crystal; system; theory; remark; Fermi-contact hyperfine coupling a for silicon-29 [MHz]; anisotropic HF interaction constant b for ²⁹Si (defined by A∥ = a + 2b) [MHz]
silicon; (Co_i + Ge_Si) complex, charge +1, spin 1, about C2v symmetry, nucleus: Si with 3 Si at 2.35 to 2.39 Å, 1 Ge at 2.43 Å and 1 Co at 2.44 Å, 2.44 Å from the atom with the most spin, mean of 2 alike; PBEsol on HSE06 geometries; the isotropic part lacks core polarization; -4.30; 2.05
4H-silicon carbide; Cr_Si, 4H polytype, charge -2, spin 2, on the quasi-cubic site of Si, about C3v symmetry, nucleus: Si with 4 C at 1.83 to 1.92 Å, 3.09 Å from the atom with the most spin, mean of 3 alike; HSE; the isotropic part lacks core polarization; -9.48; -0.43
β-silicon nitride; C_i, charge 0, spin 1, about Cs symmetry, nucleus: Si with 3 N at 1.71 to 1.74 Å and 1 C at 1.86 Å, 2.35 Å from the atom with the most spin; PBEsol on HSE06 geometries; the isotropic part lacks core polarization; -41.5; -3.80